- Hf3MoSe5Te3 (P3m1): r2SCAN+rVV10 (remark: without LO-TO splitting) highest optical phonon frequency at Γ 243 cm⁻¹
- dizirconium silicide (I4/mcm): AM05 (remark: without LO-TO splitting) highest optical phonon frequency at Γ 338 cm⁻¹
- AlNbZr (P6$_{3}$/mmc): SevenNet-l3i5 (machine-learned potential) (remark: without LO-TO splitting) highest optical phonon frequency at Γ 338 cm⁻¹
- GaAgSr$_{2}$ (P4/mmm): SG4 (remark: without LO-TO splitting) highest optical phonon frequency at Γ 119 cm⁻¹
- Pb$_{7}$S$_{5}$Se$_{2}$ (R3m): PET-OMAD-S (machine-learned potential) (remark: without LO-TO splitting) highest optical phonon frequency at Γ 235 cm⁻¹
- KRbCs$_{2}$F$_{4}$ (P2/m), on the lattice of Cs2RbTlF4: r2SCAN (remark: without LO-TO splitting) highest optical phonon frequency at Γ 240 cm⁻¹
- Rh$_{4}$SiP (R$\bar{3}$m): PET-OMat-S (machine-learned potential) (remark: without LO-TO splitting) highest optical phonon frequency at Γ 357 cm⁻¹
- HgZn3Se2Te2 (P3m1): PET-MAD-S 1.6 (machine-learned potential) (remark: without LO-TO splitting) highest optical phonon frequency at Γ 217 cm⁻¹